DFT results

| Formula | Case | Theory | Remark | Result |
|---|---|---|---|---|
| Hf(C10H14N2O8)(H2O)2²⁺ (aq) | square antiprismatic, singlet, ligand bound by 2 amine N and 4 carboxyl O, protonated at carboxyl O ×2; ligand, in any protonation state: ethylenediaminetetraacetate | B3LYP-D4/C-PCM with 12 explicit outer waters | - | Hf–O(ligand carboxyl) bond distance (mean) 2.149 Å; d_av(Hf–N_amine) 2.489 Å; ⟨r(Hf–OH2)⟩ 2.230 Å; number of hydrogen bonds accepted from the solute by outer-shell water molecules 6; number of solute–outer water hydrogen bonds with the solute as acceptor 4 |
| P atom dissolved interstitially in amorphous Ru80P20 | inserted into the largest voids, then relaxed, average over sites | r2SCAN | not checked against measurements; a learned potential made the glass | solution energy referenced to bulk P -0.72 eV |